DFT results

r2SCAN gives Co2LaH6 (P6/mmm) (treated as non-magnetic) an atomic volume of 8.3 Å³/atom.